First-principles data

| Compound | Case | Theory | Hirshfeld charge on Rh in the product [e] |
|---|---|---|---|
| the gas-phase oxidative addition Rh(acac) + CH3OH → RhH(CH3O)(acac) | acac: acetylacetonate | ωB97X-D3(BJ) | 0.43 |
| the gas-phase oxidative addition Rh(EtCp) + NH3 → RhH(EtCp)(NH2) | - | ωB97X-D3(BJ) | 0.29 |
| gas-phase oxidative addition Rh(MeCp) + SiH2Cl2 → Rh(SiH2Cl)(MeCp)Cl | - | ωB97X-D3(BJ) | 0.28 |
| vapor-phase oxidative addition (OA) step Rh(CH$_{2}$CHCH$_{2}$)(CO) + HCl → RhH(CH$_{2}$CHCH$_{2}$)Cl(CO) | - | ωB97X-D3(BJ) | 0.35 |